First-principles data

With WC, we obtain for Bi incorporated on the As sublattice in zincblende AlAs (with 12.5% bismuth) a calculated widest gap near the Fermi level of 0.598 eV and a calculated gap between filled and empty levels of 0.598 eV. In experiments on undoped AlAs (zinc blende, F-43m), the band gap is 2.2 eV (300 K).

Calculations on Ga6Al4As5P3Sb2 (C2, No. 5) with MACE-MPA-0+D3(BJ) (machine-learned potential) yield a bulk modulus of 78 GPa.

Calculations on a neutral P vacancy defect (site 4 of 6) in InGaAl4P6 (P3m1, No. 156) (simulation box of 48 atoms) with r2SCAN+D4 (remark: doubtful: the moment doesn't fit the electron count, so bands are partly filled on this k-mesh) yield a net spin moment of the cell of 0.778 μB and a largest spin moment on one atom of 0.073 μB.

Calculations on P incorporated on the N sublattice (site 4 of 6) in TiTa3W2N6 (P3m1, No. 156) (with 5.56% phosphorus) with v2-sregTM yield a density of states within about 0.4 eV of the Fermi level of 0.350 states/eV per atom, a spin polarisation near the Fermi level of -9.18 %, a net spin moment of the cell of 1.325 μB and a largest spin moment on one atom of 0.275 μB.

With r²SCAN, we obtain for a (110)-oriented surface of Zr3S (I-4, No. 82) (15.2 Å thick) a density of states within about 0.2 eV of the Fermi level of 0.827 states/eV per atom.

Calculations on Ba2Pt2Au2BiAsSb2 (Pm, No. 6) with r²SCAN yield a mean distance from Bi to its 5 nearest neighbours of 2.889 Å and a mean distance from As to its 5 nearest neighbours of 2.754 Å.

With r2SCAN+D3(BJ), we obtain for a nanosheet of Sb4STe5 (Cm, No. 8) (thickness 1 layer) (remark: doubtful) an electron affinity of 4.12 eV.

With LDA, we obtain for a neutral Pb vacancy defect (site 3 of 4) in Pb8S4Se3Te (P-1, No. 2) (32-atom supercell, referenced to the pure elements) (remark: doubtful: it includes the strain energy of another functional's geometry) a defect formation energy of 2.65 eV.

Calculations on neutral Cu on the Pt site in Pt2CuIn (I4/mmm, No. 139) (simulation box of 32 atoms) with OFR2 yield a density of states within about 0.4 eV of the Fermi level of 0.284 states/eV per atom.

With PBEsol+D3(BJ), we obtain for a nanosheet of InAsS3 an ionization energy of 5.88 eV.

With r²SCAN, we obtain for Sn incorporated on the Mo sublattice in majindeite (Mg2Mo3O8) (1 out of 6) (remark: doubtful: this method may have relaxed the cell to another structure than the given one) a lattice constant a of 5.953 Å, a lattice constant c of 10.05 Å, a mean distance from the doped site to its 6 nearest neighbours of 2.048 Å and a change in volume per atom of 1.344 %.

Calculations on Pt incorporated on the Rh sublattice (next to 1 Au and 6 La) in La6Rh2CoAu (R3, No. 146) (1 out of 8) with HSE06 yield a density of states within about 0.4 eV of the Fermi level of 0.702 states/eV per atom.